Relaxed structures from a DFT study of Sb on Se's site in MgZn7Se8 (F-43m)

They can include metastable forms and reference structures, such as a clean host or a free molecule. Learned potentials proposed many of the starting structures, and made any amorphous part.

A periodic cell (Mg4SbSe31Zn28, charge +2, atomic moments summing to 0.6 μB), relaxed in r2SCAN:
64
Lattice="0 11.4043 0 -11.4043 0 0 0 0 11.4043" pbc="T T T"
Mg -0.001 0.016 0.004
Zn -2.821 2.815 0.021
Zn -8.562 2.853 0.022
Zn -11.339 5.617 0.044
Mg -5.699 5.683 0.031
Zn -8.661 8.572 0.081
Zn -5.995 0.253 0.255
Se -4.265 1.414 1.43
Se -1.423 4.262 1.437
Se -4.222 7.159 1.424
Se -7.131 9.945 1.449
Se -1.496 9.944 1.395
Se -9.939 1.462 1.461
Se -7.166 4.238 1.477
Se -10.016 7.113 1.473
Zn -2.831 5.732 2.83
Zn -5.609 8.562 2.836
Zn -0.054 8.576 2.828
Zn -2.818 11.395 2.838
Zn -8.555 0.026 2.861
Zn -5.708 2.843 2.851
Zn -11.376 2.865 2.857
Zn -8.571 5.687 2.853
Se -1.416 1.448 4.245
Se -7.158 1.474 4.247
Se -7.116 7.177 4.246
Se -1.478 7.19 4.243
Se -9.983 9.985 4.21
Se -4.222 9.991 4.218
Se -9.94 4.257 4.261
Se -4.246 4.281 4.269
Zn -6.023 5.405 5.409
Zn -11.302 0.092 5.612
Mg -5.688 0.015 5.68
Zn -2.835 2.82 5.712
Zn -8.539 2.874 5.696
Mg -0.026 5.71 5.689
Zn -8.641 8.543 5.656
Zn -2.725 8.732 5.653
Se -4.221 1.431 7.148
Se -9.969 1.493 7.112
Se -9.943 7.142 7.138
Se -7.287 10.017 7.083
Se -1.225 10.066 7.053
Se -7.11 4.264 7.186
Se -1.489 4.255 7.168
Sb -4.017 7.602 7.606
Zn -2.742 11.38 8.419
Zn -8.643 5.659 8.544
Zn -11.342 8.575 8.521
Zn -8.648 0.041 8.562
Zn -5.63 2.812 8.551
Zn -0.043 2.822 8.558
Zn -6.317 8.651 8.722
Zn -2.736 5.556 8.785
Se -4.103 9.55 9.512
Se -7.141 1.437 9.941
Se -1.495 1.417 9.933
Se -9.992 4.211 9.973
Se -4.255 4.18 10.017
Se -1.27 7.093 9.997
Se -9.944 9.957 9.963
Se -7.34 7.061 10.077
Zn -2.773 8.445 11.371

A periodic cell (Mg4SbSe31Zn28, charge +3), relaxed in r2SCAN with forces of up to 0.10 eV/Å left:
64
Lattice="0 11.4043 0 -11.4043 0 0 0 0 11.4043" pbc="T T T"
Zn -5.725 0.009 0.03
Mg -5.69 5.74 0.037
Zn -0.014 5.732 0.044
Zn -2.864 8.6 0.042
Zn -2.846 2.758 0.112
Se -9.937 1.482 1.443
Se -1.427 4.259 1.42
Se -9.935 7.162 1.357
Se -7.125 9.978 1.436
Se -1.474 10.036 1.419
Se -4.278 1.371 1.51
Se -7.204 4.314 1.458
Se -4.234 7.193 1.454
Zn -6.026 2.596 2.571
Zn -2.702 5.847 2.748
Zn -11.267 8.726 2.676
Zn -8.559 0.024 2.832
Zn -0.003 2.827 2.833
Zn -5.674 8.579 2.836
Zn -8.632 5.741 2.851
Zn -2.858 11.34 2.95
Se -1.19 7.233 4.007
Se -9.948 4.219 4.219
Se -7.169 1.448 4.293
Se -1.456 1.463 4.282
Se -7.179 7.192 4.266
Se -4.203 9.838 4.308
Se -9.96 10.045 4.266
Se -4.101 4.679 4.54
Zn -6.258 5.412 5.512
Zn -2.59 8.47 5.528
Mg -11.301 5.8 5.606
Zn -8.657 2.802 5.695
Zn -2.83 2.82 5.739
Zn -8.617 8.598 5.717
Mg -5.627 11.392 5.681
Zn -0.056 11.393 5.673
Sb -3.628 6.275 6.648
Se -10.088 1.448 7.125
Se -1.529 4.47 7.128
Se -7.211 10.038 7.122
Se -1.448 9.959 7.106
Se -4.241 1.492 7.152
Se -7.256 4.161 7.215
Se -9.942 7.197 7.175
Zn -2.858 0.01 8.505
Zn -11.4 8.592 8.527
Zn -8.644 0.043 8.565
Zn -5.742 2.754 8.569
Zn -8.607 5.734 8.553
Zn -11.335 2.808 8.7
Zn -6.057 8.94 8.86
Zn -2.735 5.391 9.135
Se -1.503 1.482 9.922
Se -7.138 7.136 9.915
Se -9.955 9.938 9.945
Se -7.177 1.409 10.004
Se -10.003 4.335 9.998
Se -1.443 7.178 10.001
Se -4.265 10.026 9.979
Se -4.361 4.062 10.115
Mg -11.393 0.049 11.368
Zn -8.581 2.883 11.4
Zn -8.52 8.565 11.375

A periodic cell (Mg4SbSe31Zn28, charge +2, atomic moments summing to 0.6 μB), relaxed in r2SCAN:
64
Lattice="0 11.4043 0 -11.4043 0 0 0 0 11.4043" pbc="T T T"
Zn -8.515 2.843 0.023
Zn -11.334 5.679 0.042
Zn -2.846 8.563 0.034
Zn -5.734 11.402 0
Zn -8.644 8.619 0.106
Zn -2.583 2.538 0.355
Se -9.936 1.459 1.438
Se -7.055 4.253 1.39
Se -1.438 4.307 1.447
Se -4.227 7.142 1.437
Se -4.298 1.356 1.508
Se -9.995 7.13 1.482
Se -7.11 9.986 1.45
Se -1.462 9.959 1.47
Zn -11.402 2.823 2.835
Zn -8.507 5.671 2.771
Zn -5.685 8.521 2.834
Zn -8.581 11.389 2.844
Zn -5.734 2.852 2.878
Zn -2.913 5.691 2.882
Zn -0.02 8.566 2.869
Zn -2.853 11.308 2.948
Se -9.897 4.209 4.138
Se -7.16 1.422 4.228
Se -7.167 7.145 4.235
Se -1.442 7.106 4.231
Se -1.422 1.407 4.268
Se -4.293 4.266 4.323
Se -4.237 9.827 4.342
Se -10.002 9.987 4.276
Zn -8.66 2.742 5.624
Zn -5.98 5.543 5.591
Mg -11.266 5.703 5.611
Mg -5.671 0.01 5.705
Zn -2.828 2.821 5.698
Zn -8.573 8.584 5.688
Zn -2.613 8.598 5.676
Zn -0.021 11.382 5.707
Se -1.258 4.165 7.044
Se -9.992 1.366 7.135
Se -7.351 4.217 7.069
Se -9.956 7.208 7.146
Se -7.174 9.982 7.147
Se -4.229 1.487 7.168
Se -1.416 10.004 7.206
Sb -4.467 6.807 7.419
Zn -5.763 2.931 8.389
Zn -2.195 5.784 8.471
Zn -8.502 0.066 8.582
Zn -11.332 2.814 8.583
Zn -8.656 5.712 8.554
Zn -11.295 8.64 8.583
Zn -2.929 11.39 8.583
Zn -5.975 8.652 8.735
Se -4.342 4.831 9.29
Se -1.509 1.486 9.926
Se -7.034 1.51 9.962
Se -9.974 4.247 10.014
Se -7.351 7.181 10.026
Se -4.305 9.943 9.995
Se -9.891 10.037 9.973
Se -1.251 7.233 10.07
Mg -5.691 5.787 11.299
Mg -0.016 0.021 11.397

A periodic cell (Mg8SbSe63Zn56, charge -1), relaxed in r2SCAN:
128
Lattice="-11.4043 0 11.4043 0 11.4043 11.4043 -11.4043 11.4043 0" pbc="T T T"
Zn -0.003 2.855 2.851
Zn -8.552 11.405 2.852
Se -4.28 4.272 4.272
Se -7.132 7.124 4.272
Se -9.976 9.98 4.27
Se -12.829 12.832 4.27
Zn -2.857 2.844 5.7
Zn -5.707 5.698 5.698
Zn -8.563 8.55 5.701
Zn -14.227 8.581 5.669
Zn -11.393 11.418 5.705
Mg -5.702 11.405 5.701
Zn -8.565 14.245 5.704
Mg -11.401 17.103 5.701
Se -7.133 4.271 7.125
Se -4.279 7.125 7.125
Se -12.793 10.016 7.12
Se -9.979 12.829 7.134
Se -9.954 7.157 7.157
Se -7.164 9.942 7.158
Se -15.651 12.855 7.157
Se -12.867 15.644 7.157
Zn -5.706 2.843 8.547
Zn -8.564 5.702 8.549
Zn -14.228 5.67 8.579
Zn -2.853 5.699 8.552
Zn -17.139 8.581 8.58
Zn -11.424 8.555 8.552
Zn -5.708 8.553 8.553
Zn -14.256 11.387 8.553
Zn -8.557 11.404 8.556
Zn -11.407 14.254 8.556
Se -7.163 7.155 9.944
Se -9.945 9.943 9.944
Se -12.863 12.861 9.945
Se -15.652 15.644 9.942
Se -9.978 4.27 9.98
Se -12.795 7.12 10.013
Se -15.689 10.016 10.016
Se -4.279 9.975 9.975
Se -18.539 12.831 9.98
Se -7.131 12.824 9.977
Se -9.983 15.677 9.977
Se -12.833 18.529 9.976
Zn -8.554 2.854 11.403
Zn -11.394 5.711 11.415
Zn -14.257 8.555 11.384
Zn -8.556 8.557 11.403
Zn -2.856 8.552 11.408
Zn -17.103 11.418 11.415
Mg -11.406 11.4 11.402
Zn -5.71 11.404 11.405
Mg -0.002 11.401 11.402
Zn -2.855 14.24 11.414
Zn -14.252 14.253 11.402
Zn -8.554 14.256 11.401
Mg -17.108 17.103 11.407
Zn -11.406 17.101 11.403
Zn -8.571 19.957 11.415
Se -12.83 4.27 12.83
Se -9.979 7.135 12.829
Se -18.539 9.979 12.832
Se -7.131 9.975 12.828
Se -15.674 12.829 12.829
Se -4.286 12.828 12.828
Se -12.832 15.676 12.826
Se -9.98 18.522 12.828
Se -15.651 7.158 12.854
Se -12.865 9.943 12.863
Se -21.353 12.86 12.86
Se -9.946 12.861 12.86
Se -18.57 15.644 12.86
Se -7.16 15.648 12.858
Se -15.65 18.563 12.86
Se -12.862 21.351 12.854
Zn -14.261 5.702 14.246
Zn -8.565 5.711 14.242
Zn -17.109 8.549 14.245
Zn -2.856 11.418 14.237
Zn -17.103 14.245 14.242
Zn -8.558 17.099 14.249
Zn -11.393 19.957 14.237
Zn -11.406 8.558 14.252
Zn -14.252 11.404 14.251
Zn -8.554 11.405 14.254
Zn -11.406 14.255 14.253
Zn -5.712 14.251 14.25
Zn -14.256 17.108 14.268
Zn -17.108 19.958 14.269
Se -12.865 7.156 15.646
Se -15.651 9.942 15.643
Se -18.566 12.858 15.646
Se -7.158 12.856 15.649
Se -21.352 15.645 15.643
Se -15.683 15.641 15.64
Se -9.948 15.647 15.646
Se -18.569 18.527 15.643
Se -12.825 18.572 15.601
Se -15.637 21.383 15.602
Se -9.981 9.976 15.676
Se -12.83 12.824 15.675
Zn -14.256 8.553 17.101
Zn -11.404 11.404 17.099
Zn -14.255 14.271 17.103
Zn -8.557 14.251 17.096
Zn -17.134 17.079 17.078
Mg -11.431 17.105 17.105
Zn -19.943 19.959 17.105
Mg -17.104 22.777 17.107
Se -12.833 9.975 18.529
Se -9.98 12.828 18.521
Se -18.572 15.642 18.528
Sb -15.68 18.533 18.531
Se -15.649 12.862 18.561
Se -12.828 15.603 18.572
Se -21.352 18.564 18.561
Se -18.61 21.384 18.575
Zn -11.402 8.552 19.953
Zn -14.259 11.411 19.954
Zn -8.571 11.418 19.952
Zn -11.393 14.24 19.953
Zn -17.108 14.27 19.955
Zn -19.946 17.108 19.956
Se -21.358 21.352 21.35
Se -12.86 12.855 21.352
Se -15.64 15.602 21.382
Se -18.611 18.572 21.386
Mg -17.105 17.106 22.779

A periodic cell (Mg8SbSe63Zn56, charge +1, atomic moments summing to 1.2 μB), relaxed in r2SCAN:
128
Lattice="-11.4043 0 11.4043 0 11.4043 11.4043 -11.4043 11.4043 0" pbc="T T T"
Zn -2.834 2.828 0.021
Mg -5.684 5.69 0.013
Zn -8.573 8.572 0.021
Zn -11.381 8.572 2.825
Zn -8.546 5.697 2.857
Zn -2.845 5.694 2.858
Zn -5.692 8.545 2.864
Zn -8.547 11.397 2.856
Zn -11.401 14.235 2.852
Se -4.278 4.27 4.273
Se -7.127 7.122 4.277
Se -9.971 9.965 4.279
Se -12.837 12.82 4.275
Zn -14.107 8.715 5.526
Mg -5.704 0.022 5.691
Zn -2.852 2.858 5.698
Mg -11.389 5.689 5.714
Zn -5.702 5.698 5.703
Mg -0.008 5.694 5.695
Zn -8.543 8.543 5.712
Zn -2.851 8.549 5.703
Zn -11.379 11.425 5.68
Mg -5.697 11.392 5.709
Zn -8.566 14.237 5.681
Se -7.131 4.268 7.126
Se -4.278 7.123 7.126
Se -12.809 9.986 7.137
Se -9.978 12.829 7.13
Se -9.941 7.151 7.164
Se -7.163 9.941 7.162
Se -15.652 12.864 7.156
Se -12.867 15.643 7.158
Zn -5.702 2.857 8.549
Zn -2.855 5.7 8.547
Zn -5.706 8.547 8.55
Zn -0.007 8.551 8.548
Zn -14.26 11.428 8.541
Zn -8.547 11.404 8.549
Zn -11.413 14.257 8.548
Zn -8.582 17.088 8.528
Zn -8.579 0.023 8.569
Zn -11.384 2.829 8.574
Zn -8.549 5.69 8.558
Zn -11.372 8.542 8.564
Zn -2.845 11.397 8.559
Zn -14.128 5.673 8.681
Zn -17.267 8.708 8.689
Se -7.165 7.154 9.942
Se -9.943 9.956 9.941
Se -12.865 12.857 9.939
Se -15.648 15.643 9.94
Se -9.967 4.258 9.987
Se -12.76 7.137 10.043
Se -15.662 9.986 9.994
Se -4.28 9.972 9.973
Se -18.528 12.821 9.976
Se -7.129 12.841 9.966
Se -9.986 15.675 9.971
Se -12.833 18.529 9.971
Zn -11.372 5.671 11.437
Mg -5.711 5.692 11.392
Zn -14.242 8.54 11.433
Zn -8.566 8.542 11.386
Zn -2.86 8.547 11.39
Zn -17.123 11.421 11.425
Mg -11.406 11.405 11.401
Zn -5.711 11.402 11.385
Zn -19.956 14.235 11.412
Zn -14.258 14.253 11.391
Zn -8.555 14.258 11.401
Zn -11.417 17.102 11.39
Mg -11.403 22.798 11.41
Se -12.826 4.259 12.842
Se -9.986 7.132 12.826
Se -18.525 9.966 12.835
Se -7.149 9.987 12.806
Se -15.674 12.827 12.828
Se -4.292 12.827 12.822
Se -12.837 15.675 12.82
Se -9.979 18.517 12.825
Se -15.643 7.155 12.868
Se -12.866 9.955 12.865
Se -21.345 12.843 12.869
Se -9.954 12.871 12.852
Se -18.568 15.635 12.856
Se -7.166 15.648 12.858
Se -15.656 18.558 12.851
Se -12.87 21.338 12.859
Zn -8.593 5.676 14.215
Zn -5.728 8.557 14.2
Zn -8.565 11.412 14.242
Zn -2.846 11.427 14.222
Zn -17.125 14.235 14.238
Zn -11.407 14.258 14.249
Zn -14.282 17.088 14.225
Zn -11.416 8.553 14.252
Zn -14.256 11.403 14.264
Zn -5.709 14.259 14.252
Se -12.862 7.159 15.646
Se -15.644 9.943 15.649
Se -7.17 12.862 15.637
Se -21.356 15.635 15.643
Se -9.949 15.645 15.641
Se -12.847 18.538 15.617
Se -18.605 18.552 15.602
Se -15.676 21.369 15.602
Se -9.995 9.99 15.667
Se -18.56 12.85 15.651
Se -12.837 12.84 15.68
Se -15.69 15.665 15.669
Zn -17.24 17.092 16.969
Zn -8.597 8.548 17.081
Zn -11.417 11.406 17.104
Zn -14.255 14.247 17.121
Zn -8.554 14.259 17.1
Se -12.83 9.975 18.531
Se -9.98 12.828 18.523
Se -18.542 15.669 18.521
Sb -15.666 18.496 18.538
Se -18.602 21.37 18.535
Se -15.642 12.856 18.567
Se -12.844 15.63 18.582
Se -21.358 18.562 18.557
Zn -17.091 14.248 19.954
Se -21.348 21.342 21.347
Se -12.857 12.851 21.357
Se -15.633 15.625 21.369
Se -18.59 18.539 21.362

A periodic cell (Mg8SbSe63Zn56, charge +3), relaxed in r2SCAN:
128
Lattice="-11.4043 0 11.4043 0 11.4043 11.4043 -11.4043 11.4043 0" pbc="T T T"
Mg -11.406 11.377 0.033
Mg -5.729 5.664 0.076
Zn -8.567 5.675 2.904
Zn -2.857 5.694 2.887
Zn -5.678 8.53 2.874
Zn -11.422 8.563 2.893
Zn -14.233 11.338 2.928
Se -4.282 4.265 4.277
Se -7.109 7.11 4.27
Se -9.935 9.983 4.255
Se -12.812 12.854 4.258
Zn -11.223 11.574 5.595
Zn -8.552 2.84 5.71
Zn -2.828 2.874 5.684
Mg -11.396 5.707 5.722
Zn -5.69 5.695 5.711
Mg -0.019 5.675 5.694
Zn -2.854 8.531 5.722
Zn -8.506 8.567 5.674
Mg -17.083 11.406 5.706
Mg -5.709 11.38 5.698
Zn -14.018 8.719 5.795
Se -7.127 4.264 7.122
Se -4.277 7.114 7.137
Se -9.893 7.156 7.124
Se -12.57 10.197 7.067
Se -15.64 12.881 7.138
Se -7.151 9.936 7.171
Se -9.9 12.898 7.155
Se -12.862 15.637 7.173
Sb -15.001 7.602 8.029
Zn -11.207 8.699 8.421
Zn -14.104 11.525 8.403
Zn -5.67 2.885 8.53
Zn -8.506 5.727 8.534
Zn -2.847 5.704 8.553
Zn -5.69 8.548 8.556
Zn -0.043 8.544 8.572
Zn -8.521 11.409 8.554
Zn -2.855 11.359 8.575
Zn -5.727 14.144 8.566
Zn -11.405 14.26 8.563
Zn -8.66 17.074 8.556
Zn -17.724 8.835 8.922
Se -15.54 9.701 9.601
Se -12.896 7.219 9.689
Se -9.963 4.249 9.913
Se -18.55 12.831 9.917
Se -15.649 15.652 9.947
Se -7.145 7.153 9.951
Se -9.896 9.964 9.982
Se -4.28 9.955 10.002
Se -7.14 12.795 10.03
Se -12.859 12.865 9.974
Se -10 15.653 10.025
Se -12.84 18.517 10.001
Zn -8.556 2.849 11.388
Zn -8.5 8.554 11.402
Mg -11.388 11.408 11.408
Zn -5.697 11.366 11.437
Zn -8.561 14.239 11.442
Zn -14.246 14.297 11.391
Mg -17.094 17.108 11.409
Zn -11.429 17.101 11.43
Zn -14.252 19.953 11.42
Zn -14.234 8.488 11.456
Zn -2.84 14.067 11.541
Zn -8.687 19.94 11.494
Zn -11.186 5.437 11.599
Zn -17.425 11.696 11.686
Se -12.857 4.244 12.843
Se -9.999 7.147 12.805
Se -18.543 9.93 12.838
Se -12.88 9.937 12.823
Se -15.655 12.823 12.825
Se -21.333 12.864 12.849
Se -18.569 15.642 12.846
Se -15.64 7.135 12.856
Se -7.119 9.953 12.88
Se -4.299 12.732 12.943
Se -9.954 12.847 12.891
Se -7.189 15.616 12.918
Se -12.841 15.673 12.871
Se -10.029 18.493 12.909
Se -15.645 18.562 12.879
Se -12.867 21.328 12.894
Zn -8.577 5.698 14.219
Zn -17.11 14.247 14.236
Zn -11.454 8.546 14.256
Zn -19.952 11.419 14.26
Zn -14.266 11.359 14.272
Zn -8.556 11.397 14.266
Zn -11.402 14.246 14.27
Zn -5.721 14.231 14.296
Zn -22.78 14.251 14.258
Zn -14.236 17.151 14.258
Zn -17.049 19.968 14.275
Se -12.873 7.15 15.649
Se -18.547 12.87 15.646
Se -21.331 15.654 15.643
Se -15.644 9.92 15.655
Se -10.014 9.961 15.655
Se -12.853 12.809 15.666
Se -7.176 12.83 15.68
Se -9.968 15.623 15.686
Se -15.653 15.66 15.671
Se -18.567 18.554 15.66
Se -12.87 18.577 15.714
Se -15.605 21.286 15.761
Zn -17.453 16.769 16.771
Zn -8.663 8.511 17.091
Zn -11.437 11.378 17.088
Zn -14.293 14.172 17.114
Zn -19.925 14.278 17.102
Se -12.839 9.964 18.535
Se -10.018 12.818 18.508
Se -18.657 21.369 18.501
Se -15.656 12.817 18.584
Se -12.888 15.603 18.552
Se -18.514 15.685 18.604
Se -21.397 18.546 18.577
Zn -8.652 11.411 19.952
Zn -11.425 14.186 19.967
Zn -14.143 16.54 20.322
Se -12.869 12.819 21.373
Se -21.368 21.328 21.361
Se -18.706 18.471 21.476
Se -15.75 15.42 21.56

A periodic cell (Mg8SbSe63Zn56, atomic moments summing to 0.6 μB), relaxed in r2SCAN with forces of up to 0.11 eV/Å left:
128
Lattice="-11.4043 0 11.4043 0 11.4043 11.4043 -11.4043 11.4043 0" pbc="T T T"
Zn -2.835 2.821 0.017
Zn -2.834 0.02 2.821
Zn -2.85 5.691 2.842
Zn -5.699 8.548 2.849
Zn -11.4 8.553 2.846
Se -4.28 4.268 4.266
Se -7.128 7.125 4.272
Se -9.967 9.975 4.261
Se -12.819 12.83 4.262
Zn -2.851 2.844 5.687
Mg -11.419 5.706 5.711
Zn -5.703 5.699 5.697
Mg -0.007 5.689 5.691
Zn -2.854 8.547 5.695
Zn -8.553 8.555 5.7
Zn -14.232 8.683 5.678
Zn -11.378 11.423 5.683
Mg -5.7 11.4 5.704
Zn -8.575 14.227 5.683
Se -7.13 4.272 7.124
Se -4.279 7.123 7.124
Se -12.776 10.024 7.129
Se -9.978 12.824 7.129
Se -9.942 7.16 7.158
Se -7.161 9.942 7.159
Se -15.649 12.86 7.15
Se -12.872 15.639 7.152
Zn -5.699 2.853 8.543
Zn -2.855 5.698 8.546
Zn -0.01 8.547 8.544
Zn -14.24 11.418 8.533
Zn -11.418 14.244 8.54
Zn -8.581 17.081 8.531
Zn -11.39 2.833 8.558
Zn -14.218 5.648 8.637
Zn -8.554 5.703 8.552
Zn -11.398 8.549 8.555
Zn -5.704 8.552 8.551
Zn -17.227 8.682 8.65
Zn -8.554 11.399 8.551
Zn -2.853 11.408 8.554
Zn -5.706 14.253 8.556
Se -7.159 7.157 9.943
Se -9.942 9.943 9.945
Se -15.65 15.644 9.941
Se -9.968 4.264 9.976
Se -12.786 7.115 10.011
Se -15.659 9.988 9.987
Se -4.277 9.976 9.975
Se -18.528 12.82 9.967
Se -7.136 12.822 9.979
Se -12.867 12.864 9.951
Se -9.997 15.67 9.976
Se -12.837 18.529 9.973
Zn -11.38 5.688 11.419
Mg -5.7 5.701 11.403
Zn -14.243 8.527 11.405
Zn -8.552 8.551 11.399
Zn -2.853 8.555 11.403
Zn -17.107 11.414 11.409
Mg -11.406 11.397 11.402
Zn -5.707 11.401 11.401
Zn -8.566 14.247 11.399
Zn -19.948 14.251 11.398
Zn -14.258 14.26 11.405
Zn -11.422 17.099 11.4
Mg -5.689 17.081 11.405
Zn -8.562 19.95 11.407
Se -12.821 4.264 12.828
Se -9.977 7.127 12.824
Se -18.527 9.965 12.816
Se -7.135 9.976 12.825
Se -15.678 12.825 12.826
Se -4.281 12.824 12.825
Se -12.845 15.687 12.841
Se -9.982 18.519 12.825
Se -15.65 7.152 12.859
Se -12.872 9.942 12.859
Se -21.341 12.856 12.852
Se -9.959 12.863 12.864
Se -18.563 15.638 12.855
Se -7.173 15.641 12.859
Se -15.651 18.567 12.859
Se -12.852 21.345 12.854
Zn -11.395 2.848 14.245
Zn -8.573 5.688 14.229
Zn -11.417 8.54 14.241
Zn -19.947 11.403 14.241
Zn -8.565 11.401 14.248
Zn -17.108 14.248 14.248
Zn -5.711 14.248 14.247
Zn -5.706 8.554 14.25
Zn -14.256 11.402 14.255
Zn -11.415 14.258 14.258
Zn -14.273 17.12 14.274
Zn -8.555 17.1 14.258
Se -12.869 7.151 15.641
Se -15.65 9.941 15.644
Se -18.562 12.851 15.639
Se -7.172 12.861 15.642
Se -21.351 15.638 15.637
Se -18.578 18.527 15.633
Se -15.648 21.397 15.59
Se -9.998 9.973 15.668
Se -12.844 12.834 15.682
Se -15.698 15.668 15.669
Se -9.956 15.652 15.65
Se -12.867 18.585 15.652
Zn -8.58 8.534 17.078
Zn -11.421 11.4 17.097
Mg -5.698 11.405 17.087
Zn -14.269 14.271 17.116
Zn -8.558 14.258 17.1
Zn -17.223 17.071 17.084
Se -12.838 9.973 18.529
Se -9.981 12.821 18.519
Se -18.586 15.624 18.532
Sb -15.648 18.499 18.513
Se -18.602 21.365 18.533
Se -15.652 12.861 18.566
Se -12.842 15.62 18.58
Se -21.363 18.557 18.555
Zn -8.571 11.417 19.955
Se -18.577 18.534 21.347
Se -21.342 21.334 21.338
Se -12.849 12.847 21.351
Se -15.641 15.59 21.391
Mg -22.794 22.795 22.802

A periodic cell (Mg8SbSe63Zn56, charge +2, atomic moments summing to 0.5 μB), relaxed in r2SCAN:
128
Lattice="-11.4043 0 11.4043 0 11.4043 11.4043 -11.4043 11.4043 0" pbc="T T T"
Mg -0.008 0.006 0.013
Zn -2.824 2.799 0.056
Zn -2.823 0.04 2.819
Zn -2.845 5.674 2.85
Zn -5.676 8.53 2.867
Zn -11.43 8.569 2.87
Zn -8.565 11.419 2.865
Se -4.283 4.258 4.262
Se -7.125 7.112 4.259
Se -9.947 9.964 4.256
Se -12.801 12.836 4.263
Zn -14.175 8.775 5.589
Zn -11.296 11.469 5.635
Zn -2.843 2.851 5.672
Mg -11.429 5.705 5.724
Zn -5.699 5.69 5.691
Mg -0.028 5.673 5.679
Zn -8.525 8.547 5.695
Zn -2.852 8.529 5.701
Mg -5.709 11.393 5.704
Zn -8.555 14.251 5.704
Se -7.128 4.254 7.112
Se -9.915 7.141 7.142
Se -4.283 7.115 7.12
Se -12.667 10.019 7.076
Se -15.643 12.848 7.141
Se -9.948 12.849 7.142
Se -7.159 9.938 7.162
Se -12.876 15.63 7.152
Zn -14.168 11.407 8.409
Zn -5.677 2.868 8.526
Zn -8.53 5.691 8.549
Zn -2.856 5.698 8.534
Zn -11.44 14.232 8.542
Zn -8.677 17.069 8.54
Zn -11.435 2.863 8.57
Zn -11.313 8.542 8.553
Zn -5.697 8.55 8.551
Zn -0.051 8.548 8.552
Zn -8.53 11.404 8.556
Zn -2.848 11.392 8.567
Zn -5.667 14.221 8.588
Zn -14.166 5.607 8.777
Se -15.484 9.487 9.513
Se -7.159 7.158 9.94
Se -18.556 12.826 9.928
Se -12.899 12.816 9.933
Se -15.653 15.643 9.935
Se -9.948 4.245 9.968
Se -12.647 7.064 10.043
Se -9.919 9.954 9.953
Se -4.28 9.975 9.982
Se -7.13 12.833 9.988
Se -10.031 15.643 9.989
Se -12.851 18.52 9.979
Zn -8.559 2.857 11.411
Mg -5.708 5.699 11.396
Zn -14.154 8.396 11.412
Zn -8.534 8.551 11.404
Zn -2.852 8.562 11.398
Mg -11.412 11.386 11.396
Zn -5.702 11.403 11.406
Zn -8.576 14.24 11.407
Zn -14.26 14.261 11.364
Zn -11.448 17.092 11.405
Mg -5.706 17.062 11.443
Zn -11.289 5.631 11.478
Zn -8.683 19.953 11.462
Zn -17.438 11.69 11.693
Se -12.803 4.257 12.843
Se -18.56 9.931 12.841
Se -12.899 9.925 12.829
Se -7.134 9.982 12.835
Se -15.675 12.824 12.835
Se -4.293 12.825 12.843
Se -12.866 15.662 12.836
Se -15.646 7.137 12.854
Se -9.944 7.135 12.857
Se -21.338 12.858 12.86
Se -9.976 12.851 12.861
Se -18.559 15.642 12.869
Se -7.201 15.632 12.873
Se -10.041 18.501 12.869
Se -15.655 18.568 12.854
Se -12.864 21.347 12.863
Zn -8.557 5.7 14.249
Zn -11.436 8.534 14.236
Zn -5.678 8.581 14.221
Zn -8.575 11.401 14.247
Zn -14.255 17.143 14.231
Zn -14.265 11.357 14.27
Zn -11.422 14.246 14.252
Zn -5.73 14.25 14.257
Zn -22.782 14.262 14.257
Zn -17.109 14.259 14.262
Zn -8.576 17.09 14.274
Se -12.875 7.144 15.636
Se -7.197 12.858 15.643
Se -15.662 21.423 15.591
Se -15.656 9.928 15.655
Se -10.029 9.977 15.652
Se -12.87 12.826 15.67
Se -18.558 12.867 15.652
Se -21.328 15.648 15.655
Se -9.989 15.645 15.656
Se -15.66 15.682 15.693
Se -18.547 18.582 15.674
Se -12.898 18.578 15.675
Zn -17.443 16.812 16.81
Zn -8.676 8.527 17.079
Zn -11.446 11.397 17.091
Mg -5.712 11.43 17.084
Zn -8.577 14.257 17.095
Zn -14.257 14.224 17.152
Se -12.85 9.97 18.526
Se -10.046 12.856 18.51
Se -18.726 21.435 18.478
Se -15.656 12.843 18.576
Se -18.539 15.671 18.591
Se -12.901 15.661 18.591
Se -21.408 18.547 18.56
Sb -15.403 18.987 19.004
Zn -8.69 11.451 19.959
Zn -17.721 20.147 20.144
Se -12.864 12.851 21.358
Se -15.646 15.584 21.432
Se -18.713 18.47 21.441
Se -21.389 21.337 21.352
